Simulation summary

Within MACE-MPA-0 (machine-learned potential), tetragonal EuHfO$_{2}$S (space group No. 123) is found to have an elastic modulus C$_{44}$ of 26.22 GPa, a ν$_{H}$ of 0.279, a polycrystalline P-wave velocity of 4.722 km/s, a polycrystalline transverse sound velocity of 2.615 km/s and an elastic Debye temperature θ$_{D}$ of 335.3 K.
In experiments on NbC (Fm-3m), the C44 is 150 GPa (rock salt, single crystal), the Poisson's ratio is 0.21 (fcc) and the Debye temperature is 742 K (from elastic constants, per gram-atom basis, average or preferred value). B1 NbC was studied in DFT-PBEsol, where its elastic modulus C$_{44}$ equals 181.7 GPa, its ν$_{H}$ equals 0.219, its polycrystalline P-wave velocity equals 8.837 km/s, its polycrystalline transverse sound velocity equals 5.300 km/s and its elastic Debye temperature θ$_{D}$ equals 784.8 K.
Within PET-OMat-S (machine-learned potential), rhombohedral Ru$_{2}$CoNiSi$_{8}$ (space group No. 160) is found to have an elastic modulus C$_{44}$ of 48.05 GPa.
Within Stillinger-Weber (force field), trigonal Cd$_{4}$Zn$_{2}$SSe$_{5}$ (space group No. 156) is found to have an elastic modulus C$_{44}$ of 26.64 GPa, a ν$_{H}$ of 0.273, a polycrystalline P-wave velocity of 4.305 km/s, a polycrystalline transverse sound velocity of 2.406 km/s and an elastic Debye temperature θ$_{D}$ of 271.1 K.
Within MACE-MPA-0 (machine-learned potential), rhombohedral MgTeO (space group No. 146) is found to have an elastic modulus C$_{44}$ of 15.76 GPa, a ν$_{H}$ of 0.406, a polycrystalline P-wave velocity of 3.617 km/s, a polycrystalline transverse sound velocity of 1.437 km/s and an elastic Debye temperature θ$_{D}$ of 185.5 K.
Within PET-OMat-S (machine-learned potential), trigonal CuCo$_{6}$Ni$_{5}$ (space group No. 156) is found to have an elastic modulus C$_{44}$ of 68.98 GPa.
trigonal Zr$_{2}$S$_{3}$Se (space group No. 156) was studied in MACE-MPA-0+D3(BJ) (machine-learned potential), where its elastic modulus C$_{44}$ equals 4.45 GPa.
Within MACE-MPA-0 (machine-learned potential), Sr2RuSnO6 (space group P4/mmm, no. 123) is found to have an elastic modulus C$_{44}$ of 69.06 GPa, a ν$_{H}$ of 0.294, a polycrystalline P-wave velocity of 6.378 km/s, a polycrystalline transverse sound velocity of 3.446 km/s and an elastic Debye temperature θ$_{D}$ of 483.4 K.
trigonal In$_{4}$GaAlSb$_{6}$ (space group No. 156) was studied in PET-OMAD-S (machine-learned potential), where its elastic modulus C$_{44}$ equals 18.42 GPa, its ν$_{H}$ equals 0.290, its empirically predicted hardness H$_{V}$ equals 3.229 GPa, its polycrystalline P-wave velocity equals 3.637 km/s, its polycrystalline transverse sound velocity equals 1.980 km/s and its elastic Debye temperature θ$_{D}$ equals 205.8 K.
Within PET-OMAD-S (machine-learned potential), trigonal TaMoN$_{2}$ (space group No. 156) is found to have an elastic modulus C$_{44}$ of 36.86 GPa.
Experiment gives GeO2 (rutile structure, P42/mnm) at ambient pressure a C44 of 161.5 GPa (298 K). Within MACE-MPA-0+D3(BJ) (machine-learned potential), rutile GeO$_{2}$ (at a pressure of 8 GPa) is found to have an elastic modulus C$_{44}$ of 155.7 GPa.
trigonal SiGe (space group No. 164) was studied in GFN1-xTB (tight binding), where its elastic modulus C$_{44}$ equals 29.63 GPa.
trigonal In$_{4}$Te$_{2}$SeS (space group No. 156) (P3m1 ordering, 12% unlike pairs) was studied in PET-OMAD-S+D3(BJ) (machine-learned potential), where its elastic modulus C$_{44}$ equals 10.48 GPa, its ω$_{max}$(Γ) of the simulation cell equals 240.3 cm-1 and its configurational energy relative to the ordered P3m1 structure containing 25% unlike pairs equals -0.383 meV per atom.
Within DFT-PBEsol, cubic LiPtCd$_{2}$ (space group No. 225) (lattice fixed to that of LiPtIn$_{2}$) is found to have an elastic modulus C$_{44}$ of 57.97 GPa and a ν$_{H}$ of 0.364.
tetragonal HfNbN$_{2}$ (space group No. 123) was studied in MACE-MPA-0 (machine-learned potential), where its elastic modulus C$_{44}$ equals 54.56 GPa, its ν$_{H}$ equals 0.356, its polycrystalline P-wave velocity equals 6.184 km/s, its polycrystalline transverse sound velocity equals 2.928 km/s and its elastic Debye temperature θ$_{D}$ equals 436.4 K.
Within DFT-PBEsol, L12 TiPd3 (space group Pm-3m) is found to have an elastic modulus C$_{44}$ of 127.3 GPa, a ν$_{H}$ of 0.292, a polycrystalline P-wave velocity of 5.697 km/s, a polycrystalline transverse sound velocity of 3.086 km/s and an elastic Debye temperature θ$_{D}$ of 421.0 K.